Compound  Space group  Functional  Average volume per atom [Å³ per atom]
orthorhombic Ni₃CuGe  Cmcm  DFT (r2SCAN)  11
monoclinic Ca₄Ni₂Zn₃  C2/m  DFT (r2SCAN)  22